Computed values

| Crystal | Symmetry | Method | Remark | ΔE_mix vs. P-3m1 GeTe2 and P-3m1 GeSe2 [meV per atom] |
|---|---|---|---|---|
| Ge4Te7Se | P3m1 | r²SCAN | doubtful: the cell and its end members may not have kept one structure | 11.92 |